First-principles data

Q: What does TASK give for V2AgLi3K2O8 (P-4, tetragonal) (remark: doubtful)?
A: The hole mass (harmonic mean over directions) is 5.475 m_e.

Q: What does HSE06 give for Sr2CdO3 (Immm) (remark: doubtful)?
A: The hole mass (harmonic mean over directions) is 1.113 m_e.